At the PET-MAD-S 1.6+D3(BJ) (machine-learned potential) level, SrMgZn2H7F (space group Amm2) shows a formation energy of -0.49 eV per atom.
At the DFT-HSE06 level, PbSSnTe (space group P21/m) shows a formation energy of -0.39 eV per atom.
At the optB88-vdW level, CrN3NbW (space group P3m1) (remark: not the ground state; doubtful) shows a formation energy of -0.74 eV per atom.
At the OFR2 level, Au3Bi2Ge (space group I4/mmm) shows a formation energy of 0.07 eV per atom.